Simulation summary

Formula	Functional	Nearest-neighbour distance to Rh at the saddle point for the most facile hop [Å]	Transition-state height above the clean surface's topmost atom, for the lowest-barrier hop [Å]	QTAIM (Bader) charge at the saddle point of the lowest-barrier hop [e]	Absolute value of the Hirshfeld-projected spin moment on the adatom, easiest-hop TS [Bohr magnetons]
one adsorbed Y atom on an Rh(111) substrate	PBEsol	2.51	2.08	1.40	0.00